DFT results

yttrium hexacyanocobaltate in P63/mmc, hole-type charge carriers
functional: r2SCAN + SOC
remark: The holes are so heavy that they may hop rather than move in bands, which the calculation assumes
thermoelectric power at 900 K and a carrier density of 1e+18 cm⁻³: 811 uV/K
thermoelectric power at 900 K and a carrier density of 1e+19 cm⁻³: 613 uV/K
thermoelectric power at 900 K and a carrier density of 1e+20 cm⁻³: 415 uV/K
thermoelectric power at 900 K and a carrier density of 1e+21 cm⁻³: 217 uV/K

CeFe2Si2 in I4/mmm
functional: r²SCAN
root-mean-square displacement of Ce along one axis at 0 K: 0.032 Å
root-mean-square displacement of Fe along one axis at 0 K: 0.043 Å
root-mean-square displacement of Si along one axis at 0 K: 0.048 Å

calcium hexaboride in Pm-3m, hole-type charge carriers
functional: r2SCAN + SOC
remark: The undoped crystal's own electrons and holes change the coefficient by 10 μV/K or more up to 10²⁰ per cm³ at 300 K, up to 10²⁰ at 600 K and up to 10²⁰ at 900 K, and the second set's often at heavier doping and lower temperature too. Those values hang on the overlap, and on giving electrons and holes the same relaxation time. r2SCAN can close a real gap. HSE06 gives these bands a gap of 0.37 eV
thermoelectric power at 300 K and a carrier density of 1e+18 cm⁻³: 19 uV/K
thermoelectric power at 300 K and a carrier density of 1e+19 cm⁻³: 34 uV/K
thermoelectric power at 300 K and a carrier density of 1e+20 cm⁻³: 89 uV/K
thermoelectric power at 300 K and a carrier density of 1e+21 cm⁻³: 36 uV/K

Al2AsP in I-42d
functional: r²SCAN
averaged Al self-IFC: 170 N/m
averaged As self-IFC: 183 N/m
averaged P self-IFC: 193 N/m

SbSiSe3 in R-3
functional: HSE06 + SOC
undoped Seebeck coefficient at 600 K in the density-of-states scattering model: -704 uV/K
undoped Seebeck coefficient at 900 K in the density-of-states scattering model: -447 uV/K

Sr6Nb2O11 in P1
functional: r²SCAN
calculated band gap of the nonpolar reference structure: 4.05 eV

wurtzite beryllium sulfide
functional: r²SCAN
V/N: 14.5 A^3/atom

lutetium oxybromide in P4/nmm, 300 K
functional: r2SCAN+rVV10
median group velocity of heat-carrying phonons along the direction of highest thermal conductivity: 1.9 km s⁻¹
median τ of heat-carrying phonons along the κ_max direction: 4.9 ps